Within DFT-PBEsol, Ga₂PN (P4/mmm) ((001) in-plane biaxial strain of +2.4%) is found to have a calculated band gap Eg of 0.00 eV.
Within DFT (r2SCAN), BaSb₂As₂O₁₁ (R-3m) (remark: doubtful: two programs disagree under PBEsol) is found to have a calculated direct band gap of 1.850 eV.
Within MACE-MPA-0 (machine-learned potential), BaB₂GeO₆ (R-3) (ε_[0001] = +0.75%, uniaxial) is found to have an atomic volume of 12.2 Å^3/atom.
YCuCl₄ (I-4) was studied in hybrid DFT (HSE06), where its calculated band gap Eg equals 4.48 eV.